crystal; symmetry; theory; mean phonon thermal conductivity κph at a temperature of 300 K [W/(m·K)]; lattice thermal conductivity κ⊥ (normal to c) at 300 K [W/(m·K)]; c-axis lattice thermal conductivity at 300 K [W/(m·K)]; average lattice thermal conductivity of the isotopically pure crystal at 300 K [W/(m·K)]
MgZnSi2N4; I-4; r2SCAN meta-GGA; 39.87; 40.78; 38.06; 42.27